rev-vdW-DF2 gives BiSb3SeTe5 (Pm) a ΔE_mix vs. P2/m Sb4SeTe5 and P2/m Bi4SeTe5 of 2.524 meV/atom.